Simulation summary

ordered Ge0.125Si0.875 (space group P-4m2, No. 115) was studied in r2SCAN, where its G_Hill equals 67.81 GPa, its VRH Young's modulus equals 164.1 GPa, its single-crystal elastic constant C11 equals 192.9 GPa, its single-crystal elastic constant C12 equals 30.56 GPa and its single-crystal elastic constant C13 equals 59.45 GPa.
LaScAl2O6 (space group P-3m1, No. 164) was studied in SevenNet-0 (machine-learned potential), where its G_Hill equals 63.53 GPa, its VRH Young's modulus equals 168.1 GPa, its single-crystal elastic constant C11 equals 196.8 GPa, its single-crystal elastic constant C12 equals 110.5 GPa, its single-crystal elastic constant C13 equals 145.3 GPa and its single-crystal elastic constant C33 equals 273.3 GPa.
Within MACE-MPA-0 (machine-learned potential), LuTaO4 (space group P21, No. 4) is found to have a G_Hill of 90.98 GPa, a VRH Young's modulus of 235.5 GPa, a Poisson's ratio from the Hill-averaged bulk and shear moduli of 0.294, a vL (polycrystal) of 5.638 km s⁻¹, a transverse acoustic velocity vT in polycrystalline form of 3.044 km s⁻¹ and an elastic-constant Debye temperature TD of 443.9 K.
LaYbTi2O6 (space group P4/mmm, No. 123) was studied in MACE-MPA-0 (machine-learned potential), where its G_Hill equals 80.59 GPa, its VRH Young's modulus equals 210.9 GPa, its single-crystal elastic constant C11 equals 333.7 GPa, its single-crystal elastic constant C12 equals 112.7 GPa, its single-crystal elastic constant C13 equals 111.7 GPa and its single-crystal elastic constant C33 equals 315.3 GPa.